1. A15 Nb3Ge [Pm-3n], neutral Ge vacancy, 32-atom cell, Ge-rich: SevenNet-0 (machine-learned potential) ΔEf 3.51 eV
2. 2H-WS2 [P63/mmc], neutral W antisite on the S site (W_S), 24-atom cell, W-rich growth conditions: MACE-MPA-0 (machine-learned potential) (remark: doubtful: it includes the strain energy of another functional's geometry) ΔEf 4.17 eV
3. Ba2BiSb2 [C2/m], neutral Sb vacancy, 25-atom cell, from the pure elements: PET-OMat-S (machine-learned potential) ΔEf 0.96 eV
4. TlInN2 [P3m1], neutral In antisite on the Tl site (In_Tl) (site 2 of 2), 32-site supercell, all Δμ = 0 relative to the elemental phases: PET-OMat-S (machine-learned potential) ΔEf -1.67 eV
5. WTaSe4 [P-6m2], neutral Se antisite on the Ta site (Se_Ta), 24-site supercell, all Δμ = 0 relative to the elemental phases: LDA (remark: doubtful: it includes the strain energy of another functional's geometry) ΔEf 3.66 eV
6. rock-salt SnAs [Fm-3m], neutral Sn-on-As antisite, 32-atom cell, As-rich: PBEsol ΔEf 0.65 eV
7. WMoTe4 [P-6m2], neutral Te antisite on the Mo site (Te_Mo), 24-site supercell, all Δμ = 0 relative to the elemental phases: LDA (remark: doubtful: it includes the strain energy of another functional's geometry) ΔEf 2.96 eV
8. Rh [Fm-3m], neutral interstitial Rh (Rh_i), 27-site supercell, all Δμ = 0 relative to the elemental phases: MACE-MPA-0 (machine-learned potential) ΔEf 7.64 eV
9. Cd2SeTe [P3m1], neutral vacancy on the Te sublattice (V_Te), biaxially strained by +1.5% in the (0001) plane, supercell of 36 atoms, pure-element chemical potentials: PET-OMat-S+D3(BJ) (machine-learned potential) ΔEf 2.50 eV
10. Hf3ZrO8 [Amm2], neutral vacancy on the O sublattice (V_O) (site 5 of 6), 24-site supercell, all Δμ = 0 relative to the elemental phases: LDA (remark: doubtful: it includes the strain energy of another functional's geometry) ΔEf 6.95 eV
11. NbWS2Se2 [P-6m2], neutral W-on-Nb antisite, 24-atom cell, from the pure elements: PBE (remark: doubtful: it includes the strain energy of another functional's geometry) ΔEf 0.58 eV
12. rutile TiO2, neutral interstitial N (N_i), 24-atom cell, O-rich growth conditions: PBE ΔEf 4.58 eV
13. GeSi3 [R3m], neutral vacancy on the Si sublattice (V_Si) (next to 1 Ge and 3 Si), 28-atom cell, Ge-rich growth conditions: LDA (remark: doubtful: it includes the strain energy of another functional's geometry) ΔEf 3.68 eV
14. Mg2CdZnTe4 [P3m1], neutral interstitial Li (Li_i), 32-site supercell, all Δμ = 0 relative to the elemental phases: PBEsol (remark: doubtful: it includes the strain energy of another functional's geometry) ΔEf -0.06 eV
15. Bi2Sb2S3Te3 [Cm], neutral vacancy on the S sublattice (V_S) (site 1 of 3), 30-site supercell, all Δμ = 0 relative to the elemental phases: LDA (remark: doubtful: it includes the strain energy of another functional's geometry) ΔEf 2.09 eV
16. BaCa2PbO [P4/mmm], neutral vacancy on the Pb sublattice (V_Pb), 30-site supercell, all Δμ = 0 relative to the elemental phases: MACE-MPA-0+D3(BJ) (machine-learned potential) ΔEf 2.60 eV
17. LiAlSi [P4/nmm], neutral Li antisite on the Si site (Li_Si), 24-site supercell, all Δμ = 0 relative to the elemental phases: r²SCAN ΔEf 0.99 eV
18. RuNi2AgAl4 [R-3m], neutral Ru antisite on the Ni site (Ru_Ni), 32-site supercell, all Δμ = 0 relative to the elemental phases: rSCAN (remark: doubtful: it includes the strain energy of another functional's geometry) ΔEf -0.43 eV
19. TiMoS2Se2 [P-6m2], neutral Mo antisite on the Ti site (Mo_Ti), 24-site supercell, all Δμ = 0 relative to the elemental phases: r2SCAN+D3(BJ) ΔEf 1.95 eV
20. MoVS2Se2 [P3m1], neutral S antisite on the Se site (S_Se) (next to 3 Mo), 24-site supercell, all Δμ = 0 relative to the elemental phases: PBE (remark: doubtful: it includes the strain energy of another functional's geometry) ΔEf -0.43 eV
21. Li3FeN2 [C2/c], neutral vacancy on the Fe sublattice (V_Fe), 24-site supercell, all Δμ = 0 relative to the elemental phases: PBEsol (remark: doubtful) ΔEf 1.58 eV
22. Se [P3121], neutral vacancy (V_Se), 27-site supercell, all Δμ = 0 relative to the elemental phases: LDA ΔEf 1.21 eV
23. Mg3ZnO4 [P4/mmm], neutral vacancy on the O sublattice (V_O) (site 3 of 3), biaxially strained by +1.6% in the (001) plane, supercell of 32 atoms, pure-element chemical potentials: MACE-MPA-0+D3(BJ) (machine-learned potential) ΔEf 6.15 eV
24. TaNb2Al9 [Immm], neutral interstitial H (H_i), 36-site supercell, all Δμ = 0 relative to the elemental phases: vdW-DF-cx (remark: doubtful: it includes the strain energy of another functional's geometry) ΔEf 0.50 eV
25. beta-Si3N4 [P63/m], neutral Li interstitial, 28-atom cell, Si-rich: PBE+D3(BJ) (remark: doubtful: it includes the strain energy of another functional's geometry) ΔEf 1.77 eV
26. tetragonal ZrO2, neutral vacancy on the Zr sublattice (V_Zr), 24-atom cell, Zr-rich growth conditions: PBEsol ΔEf 16.60 eV
27. RuCoAl2 [Fm-3m], neutral Al antisite on the Ru site (Al_Ru), 32-site supercell, all Δμ = 0 relative to the elemental phases: r2SCAN+rVV10 (remark: doubtful: it includes the strain energy of another functional's geometry) ΔEf 1.18 eV
28. Zn2Cd3S4Te [I-4m2], neutral Cd vacancy (next to 4 S), 30-atom cell, from the pure elements: PBEsol ΔEf 3.49 eV
29. TaNbO5 [Pm], neutral O vacancy (next to 1 Nb and 1 Ta), under +2.4% of biaxial strain in the (001) plane (on the ordered crystal's own axes), 28-atom cell, from the pure elements: MACE-MPA-0+D3(BJ) (machine-learned potential) ΔEf 5.20 eV
30. PbSnS2 [Amm2], neutral vacancy on the S sublattice (V_S) (5-fold site), 24-site supercell, all Δμ = 0 relative to the elemental phases: PET-MAD-S 1.6 (machine-learned potential) (remark: doubtful: it includes the strain energy of another functional's geometry) ΔEf 2.55 eV
31. CdZnSe2 [Pmc21], neutral vacancy on the Se sublattice (V_Se) (site 2 of 2), 32-site supercell, all Δμ = 0 relative to the elemental phases: PBE (remark: doubtful) ΔEf 2.45 eV
32. Hf2Ti2CN3 [R-3m], neutral vacancy on the N sublattice (V_N) (next to 3 Hf and 3 Ti), 32-site supercell, all Δμ = 0 relative to the elemental phases: rSCAN (remark: doubtful: it includes the strain energy of another functional's geometry) ΔEf 3.32 eV